{"compound": "InSbSe", "space_group": "C2/m", "system": "(100)-oriented surface", "method": "r2SCAN+rVV10", "valence band maximum below the vacuum level [eV]": 5.35}
{"compound": "Li3MgMnN3", "space_group": "R-3", "method": "HSE06", "calculated band gap [eV]": 2.98}
{"compound": "niobium chromium silicide Nb2Cr4Si5", "space_group": "Ibam", "method": "r²SCAN", "atomic volume [Å^3/atom]": 13.1}
{"compound": "Bi2SbSe3", "space_group": "P-3m1", "method": "r2SCAN+D4", "elongation of the Wulff shape": 1, "flatness of the Wulff construction": 3.78, "surface area fraction of the dominant form on the equilibrium crystal shape [%]": 64, "weighted surface energy γ̄ (Wulff shape) [J/m2]": 0.27, "formation energy E_f of 5 nm NPs [eV per atom]": -0.276, "degree of sphericity of the equilibrium crystal habit": 0.70}
{"compound": "SiTe4Zn2", "space_group": "I-4", "method": "r²SCAN", "electronic contribution to the dielectric constant from r2SCAN": 8.90}
{"compound": "Ge2Hg3K2Se8", "space_group": "Aea2", "system": "(001)-oriented surface", "method": "r2SCAN+rVV10", "remark": "may be polar", "surface energy [J/m2]": 0.43}
{"compound": "hafnium tantalum silicide HfTa2Si6", "space_group": "C222", "method": "r²SCAN", "atomic volume [Å^3/atom]": 14.9}
{"compound": "rubidium tin oxide Rb2SnO2", "space_group": "P-1", "system": "(011)-oriented surface", "method": "r2SCAN+rVV10", "valence band maximum below the vacuum level [eV]": 3.10}
{"compound": "V3W4Mo4 intermetallic", "space_group": "C2/m", "method": "r²SCAN", "atomic volume [Å^3/atom]": 15.1}
{"compound": "LaRh3Zn2 intermetallic", "space_group": "P6/mmm", "method": "r²SCAN", "B_0 [GPa]": 146}
{"compound": "strontium calcium fluoride Sr2CaF6", "space_group": "Immm", "method": "r2SCAN+rVV10", "net spin moment [μB per atom]": 0.00}
{"compound": "barium neodymium cobalt oxide BaNd2CoO5", "space_group": "Immm", "system": "element: Co", "method": "PBEsol+U+V (U and V by linear response)", "remark": "4f moments left out", "highest PBEsol+U+V on-site magnetic moment [Bohr magnetons]": 2.48}